DFT results

When the (10-11) surface of Pd4Al3Ge (R3) is calculated with DFT (r2SCAN), the surface energy γ is 1.29 J/m². When the K14Pb17O24(110) surface (No. 1) is calculated with DFT (r2SCAN), the surface energy γ is 0.35 J/m². We ran DFT (r2SCAN) on the Cu2BeSiTe3Se(011) surface (No. 1) and found that its surface energy γ is 0.43 J/m². When the (31-1) surface of CuCd2InSe4 (Cm) is calculated with r2SCAN+rVV10, the surface energy γ is 0.53 J/m². When the TiV2O7(010) surface (No. 15) is calculated with DFT (r2SCAN), the surface energy γ is 0.33 J/m². We ran r2SCAN+rVV10 on the (103) surface of Be5Sb2Te4 (I41/amd) (remark: may be polar) and found that its surface energy γ is 0.70 J/m². We ran DFT (r2SCAN) on the (011) surface of WSi (Pnma) and found that its surface energy γ is 2.29 J/m². We ran DFT (r2SCAN) on the TlPbRu2O7(100) surface (No. 74) and found that its surface energy γ is 0.92 J/m². When the tetragonal zirconium dihydride(101) surface is calculated with DFT (r2SCAN), the surface energy γ is 1.38 J/m². When the Sc2GeO5(023) surface (No. 15) is calculated with DFT (r2SCAN), the surface energy γ is 1.17 J/m². When the NbNi2Te3(10-1) surface (No. 11) (no spin) is calculated with r2SCAN+rVV10, the surface energy γ is 0.20 J/m². When the LaIr2Ge2(113) surface (No. 129) is calculated with DFT (r2SCAN), the surface energy γ is 1.47 J/m². When the Sc4TiTaC5(10-1) surface (No. 8) is calculated with DFT (r2SCAN), the surface energy γ is 1.64 J/m². When the SrAgCuSiSe4(001) surface (No. 82) is calculated with r2SCAN+rVV10, the surface energy γ is 0.45 J/m². When the Lu2Zn6Th2O6S7(102) surface (No. 38) is calculated with DFT (r2SCAN), the surface energy γ is 0.83 J/m². When the MgIn2(103) surface (No. 139) is calculated with r2SCAN+rVV10 (remark: perhaps lowered by a distortion), the surface energy γ is 0.57 J/m². We ran DFT (r2SCAN) on the Sc5GaN5(001) surface (No. 123) and found that its surface energy γ is 0.34 J/m². When the (001) surface of Ra2PdO3 (Immm) is calculated with r2SCAN+rVV10, the surface energy γ is 0.58 J/m². We ran DFT (r2SCAN) on the (100) surface of Ir5B2P (I4/mcm) (remark: perhaps lowered by a distortion) and found that its surface energy γ is 1.29 J/m². When the Ag2CdSnSe4(230) surface (No. 7) is calculated with r2SCAN+rVV10, the surface energy γ is 0.41 J/m². We ran r2SCAN+rVV10 on the CsY2CuSe4(130) surface (No. 63) and found that its surface energy γ is 0.51 J/m². We ran r2SCAN+U on the (110) surface of Mn15Si17O48 (P1) and found that its surface energy γ is 0.82 J/m². When the Rb2ZnH4(010) surface (No. 62) is calculated with DFT (r2SCAN), the surface energy γ is 0.27 J/m². When the AlB2-type magnesium diboride(10-12) surface is calculated with r2SCAN+rVV10, the surface energy γ is 2.28 J/m². When the Sc6Se5S(10-1) surface (No. 12) is calculated with DFT (r2SCAN), the surface energy γ is 0.60 J/m². We ran DFT (r2SCAN) on the (10-2) surface of Be2InSi2N5 (C2) and found that its surface energy γ is 2.25 J/m². We ran r2SCAN+rVV10 on the BeSiP2(120) surface (No. 33) and found that its surface energy γ is 1.21 J/m². We ran DFT (r2SCAN) on the SnSbTe3(0001) surface (No. 160) and found that its surface energy γ is 0.06 J/m². When the Li2Mg2Hg3Al2S9(010) surface (No. 1) is calculated with r2SCAN+rVV10, the surface energy γ is 0.62 J/m². When the B-niobia(11-1) surface (No. 15) is calculated with DFT (r2SCAN), the surface energy γ is 0.90 J/m². When the Ta3C2(10-11) surface (No. 160) is calculated with DFT (r2SCAN), the surface energy γ is 2.79 J/m². When the ScTiPd2Sn2(110) surface (No. 115) is calculated with DFT-LDA, the surface energy γ is 1.62 J/m².